Crystal  Space group  Method  Result
LiMnScCl6  No. 163  r2SCAN+U shifted to the HSE06 gap  static index of refraction (electronic only) 1.85; optical permittivity ε_opt 3.43; n at 589 nm 1.89; long-wavelength birefringence 0.001; refractive-index anisotropy at 589 nm 0.001; Abbe's number 30
Pm2Cl3  No. 12  r2SCAN+rVV10 shifted to the HSE06 gap  static index of refraction (electronic only) 2.77; optical permittivity ε_opt 7.70; n at 589 nm 2.05; long-wavelength birefringence 0.182; refractive-index anisotropy at 589 nm 0.726; E_onset (direct absorption, α = 1/μm) 1.17 eV
Ca2Pt3AuZn4  No. 115  r2SCAN  V/N 18.6 Å³ per atom
CuScS2  No. 10  r2SCAN  average partial charge on copper by Bader partitioning 0.54 e; average partial charge on scandium by Bader partitioning 1.84 e; average partial charge on sulfur by Bader partitioning -1.19 e